Simulation summary

- Cu₆HfTaTe₇I in Cm: HSE06 theoretical least direct gap 2.08 eV
- Ca₂Mg₂Cu₃Zn₁₂ in R3̄m: r2SCAN bulk modulus 81 GPa
- ZrTeSe₂ in P1̄: r2SCAN+rVV10 density 5.97 g/cm³, cohesive energy 4.60 eV/atom
- WO₃ in Pbcm: HSE06 density 6.94 g/cm³ [experiment: WO3 (P21/c): density = 7.16 g/cm³ (crystalline, approximate)]
- Ag₂MgSnS₄ in I4̄: r2SCAN+rVV10 shear modulus 13 GPa, Young's modulus 37 GPa
- NaBi3 in P4/mmm: r2SCAN+rVV10 formation energy -0.13 eV per atom
- B1 PrAs: r2SCAN+rVV10 bulk modulus 75 GPa
- NbAu4 in I4/mmm: r2SCAN formation energy -0.10 eV per atom